At the r²SCAN + harmonic transition-state theory level, regular network Zn-O bond near the interface of a-InGaZn4O7 with an a-HfO2 overlayer (0.2 Å into the amorphous HfO2 from interface 1, total charge 0, reaction: among the atoms of Zn-O + H2O, a step that breaks O-Hf and O-H and forms Ga-O, Zn-O, Zn-O, O-Hf and O-H) (remark: one path at one site in one model; a more direct path may be much lower; the products have a lower arrangement; only H's modes are counted; no tunnelling; not checked against measurements) shows a kr,H/kr,D at 125 °C of 3.5 and a kr,H/kr,D at 400 °C of 2.2.
According to r²SCAN + harmonic transition-state theory, a regular O atom near the interface of HfO2/SiO2 on Si(001) (1.3 Å into the amorphous SiO2 from interface 1, the upper (001) face of Si against SiO2, total charge +1, reaction: H in a bond of the channel → H on the interface's O) (remark: one path at one site in one model; only H's modes are counted; no tunnelling; not checked against measurements) has a kr,H/kr,D at 125 °C of 5.0 and a kr,H/kr,D at 400 °C of 2.6.